Calculated properties

Calculations on the (010) surface plane of CaLi₂Mo₆Se₈ in P1, No. 1 with DFT-r2SCAN (remark: may be polar) yield a specific surface energy of 0.4 J m⁻².
With r2SCAN+rVV10, we obtain for AgBaLiS₄Sn in I-4, No. 82 a formation energy from the elements of -1.2 eV atom⁻¹.
With r2SCAN+rVV10, we obtain for the (01-18) surface plane of As₂Ca₂CdMgTe in R3m, No. 160 a specific surface energy of 0.8 J m⁻².
With DFT-HSE06, we obtain for ZnP2Cl in P21/c a computed bandgap of 2.4 eV.